Calculated properties

We ran HSE06 on Pd2CuIn (P4/mmm) and found that its bulk modulus B0 is 140 GPa.
When Ti3MoCo2Si3 (Amm2) is calculated with MACE-MPA-0 (machine-learned potential), the bulk modulus B0 is 182 GPa.
When Mo3Al4 (I4/mmm) (on the lattice of Fe3Al4) is calculated with SevenNet-l3i5 (machine-learned potential), the bulk modulus B0 is 352 GPa.
We ran MACE-MPA-0 (machine-learned potential) on Eu2STe (P4/mmm) and found that its bulk modulus B0 is 42 GPa.
When Ta2Pt9Ni (P4/mmm) is calculated with PBEsol, the bulk modulus B0 is 275 GPa.
When MoPt3 (Pm-3m) is calculated with HSE06, the bulk modulus B0 is 271 GPa.
When Sr8InN4 (R-3m) is calculated with PET-OMAD-S (machine-learned potential), the bulk modulus B0 is 21 GPa.
We ran PET-OMat-S (machine-learned potential) on Rh2ZnAuBi8 (I4/mmm) and found that its bulk modulus B0 is 61 GPa.